Computed values

| formula | symmetry | case | theory | computed E$_{gap}$ [eV] |
|---|---|---|---|---|
| BeSe$_{2}$Zn | Pmc2$_{1}$ | (010) slab, 6.6 Å thick film | HSE06 hybrid DFT | 3.51 |